DFT results

- Co2NiPt [P4/mmm]: r²SCAN average volume per atom 12 Å³/atom
- MnNiSi [Pnma, #62]: r²SCAN theoretical band gap Eg 0.0 eV